DFT results

formula	case	functional	remark	solute-induced increase in specific grain boundary resistance [fΩ m²]	RA product [fΩ m²]	R̄ [%]	Landauer conductance per unit cross-sectional area [×10¹⁵ S/m²]
chlorine at the Σ5 [001](210) symmetrical tilt grain boundary in fcc copper	on Cu sites, solute coverage 1.17 atoms/nm²	LAK + Landauer transport	the same calculation in r2SCAN missed its lab check on pure metals' clean boundaries; may not be converged	0.178	0.323	27.2	0.8409
carbon at the Σ5 [001](310) symmetrical tilt grain boundary in fcc rhodium	interstitial, 1.09 solute atoms/nm²	PBEsol + Landauer transport	the same calculation in r2SCAN missed its lab check on pure metals' clean boundaries; may not be converged	-0.002	0.542	56.0	1.034
ruthenium at the Σ5 [001](210) symmetrical tilt grain boundary in fcc iridium	on Ir sites, solute coverage 6.05 atoms/nm²	r2SCAN + Landauer transport	this method missed its lab check on pure metals' clean boundaries; the solute hardly binds there; the solute's site lies off the boundary plane; may not be converged	0.122	0.578	54.3	0.9386
interstitial H at the (112)[1-10] symmetric tilt grain boundary in C11b MoSi2	1.22 solute atoms per nm²	PBEsol + Landauer transport	the same calculation in r2SCAN missed its lab check on pure metals' clean boundaries; may not be converged; sensitive to the cell, as the crystal has few channels	-3.2	10.5	60.3	0.05726